crystal & symmetry & case & method & remark & result & experiment \\
\hline
C7H7NO3Te & P-1 & - & rVV10 & - & volume 10.7 Å³ per atom & - \\
CS2 & Cmce & - & M11 & - & calculated band gap 8.64 eV & - \\
C$_7$H$_7$NO$_3$S & No. 2 & at 6 GPa & PET-MAD-S 1.6+D3(BJ) (machine-learned potential) & - & lowest optical phonon at the zone centre (negative if imaginary) 87.44 cm⁻¹ & - \\
YZr4Mn5 & P4/mmm & - & DFT (PBEsol) & - & volume 16.4 Å³ per atom & - \\
Co7Ag & Fm-3m & - & HSE06 hybrid DFT & - & bulk modulus 117 GPa & - \\
MgGa$_2$Te$_4$ & No. 97 & at 6 GPa & DFT (PBEsol) & - & reflectance at 589 nm 49.34 %; refractive index at 589 nm 4.840; extinction coefficient at 589 nm 2.029; refractive index at 193 nm 1.185; extinction coefficient at 193 nm 2.443 & - \\
tungsten silicide (WSi$_2$) & No. 62 & (001) biaxial strain, ε = -1.6% & HSE06 hybrid DFT & - & density of states within about 0.4 eV of the Fermi level 0.070 states/eV per atom; energy relative to the unstrained cell 11.21 meV/atom; mean in-plane stress, positive in tension -8.217 GPa & - \\
TiZn2Al5 & C2/m & - & PBEsol+DMFT & - & largest lasting moment of a d shell in the paramagnet 0.132 μB; largest instantaneous moment of a d shell 1.673 μB; mass enhancement of the quasiparticles 1.067 & - \\
FePt$_3$Ni$_{12}$ & No. 123 & at 8 GPa & r2SCAN meta-GGA & - & change in volume -3.255 % & - \\
KBi$_2$NbO$_6$ & No. 12 & - & HSE06 hybrid DFT & - & calculated band gap 4.04 eV & - \\
TaVNi6 & Pmm2 & - & DFT (PBEsol) & - & volume 11.4 Å³ per atom & - \\
LaFeGa5 & P4/mmm & on the lattice of UFeGa5 & r2SCAN meta-GGA & - & density of states within about 0.2 eV of the Fermi level 0.453 states/eV per atom & - \\
In$_2$GaSe$_2$S & No. 156 & - & SevenNet-l3i5+D3(BJ) (machine-learned potential) & - & volume 26.9 Å³ per atom & - \\
Pd7PbP2 & I4/mmm & -1.2% biaxial strain in the (001) plane & MS-B86bl & doubtful & density of states within about 0.2 eV of the Fermi level 0.423 states/eV per atom & - \\
CrW$_3$C$_2$N$_2$ & No. 156 & - & AM05 & - & density of states within about 0.2 eV of the Fermi level 0.338 states/eV per atom & - \\
Sc2Ir3In2 & R3m & - & DFT (PBEsol) & - & volume 18.2 Å³ per atom & - \\
BeSe & P-3m1 & on the lattice of BeS & M06-SX & - & calculated band gap 3.43 eV & unstrained BeSe (adamantine, F-43m): band gap = 4.3 eV (300 K) \\
Sc$_3$Ga$_2$Al$_2$N$_7$ & No. 160 & - & r2SCAN+D3(BJ)-ATM & - & volume 9.8 Å³ per atom & - \\
Y$_4$Pt$_4$GaSn & No. 83 & - & OFR2 & - & calculated band gap 0.00 eV & - \\
Sc2MnAuC & P4/mmm & - & SOGGA & not the ground state; doubtful: it includes the strain energy of another functional's geometry & formation energy -0.52 eV per atom & - \\
Cd5Hg3Se6Te2 & R3m & - & HSE06 hybrid DFT & - & calculated smallest direct gap 0.160 eV & - \\
alpha-trizinc diphosphide & - & (001) biaxial strain, ε = -3% & GW (G0W0@r2SCAN) & - & calculated smallest direct gap 0.747 eV & unstrained Zn3P2 (P42/nmc): band gap = 1.5 eV \\
Sc3InSe3S3 & R3 & - & PBE0 & - & calculated smallest direct gap 3.233 eV & - \\
C24H12F6 & P-1 & - & DD-RSH-CAM & - & calculated band gap 3.51 eV & - \\